formula & symmetry & case & theory & remark & result \\
\hline
HfO$_2$ & Pca2$_1$ & pair made of a Zr atom occupying a Hf lattice site and a C atom occupying an O lattice site, charge -1, spin 1/2, on the O site with 4 Hf at a mean 2.18 Å, about C1 symmetry, nucleus: C with 3 Hf at 2.13 to 2.22 Å and 1 Zr at 2.19 Å, part of the defect and with the most spin & PBEsol on HSE06 geometries & this charge is never the stable one; the electron may be partly the host's own & carbon-13 contact hyperfine coupling 31.8 MHz; ¹³C anisotropic hyperfine parameter b (A∥ = a + 2b) 52.7 MHz; N↑ − N↓ in the atom's Voronoi cell 0.608 electrons \\
protolysis of Ir(Me-amd)(CO)$_2$ by N$_2$H$_4$ in the gas phase, giving Ir(NH$_2$NH)(CO)$_2$ and HMe-amd & - & HMe-amd: N,N'-dimethylacetamidine, Me-amd: N,N'-dimethylacetamidinate & ωB97X-D3(BJ) & - & 298 K reaction entropy at 1 bar 13.9 J/(mol K) \\